We ran RPBE//rev-vdW-DF2 on the bond scission of adsorbed CH₃NH₂ that gives CH₃NH* and H* on ruthenium (0001) and found that its ETS − EIS, with the adsorbed reactant as initial state is 1.37 eV and its transition-state energy relative to the gas-phase reactant is 0.73 eV.
When Mo(OH)F₄(a) → MoF₄(a) + OH(a) on the molybdenum (110) surface is calculated with rev-vdW-DF2 (remark: this method missed its lab check), the ETS − EIS, with the adsorbed reactant as initial state is 0.12 eV.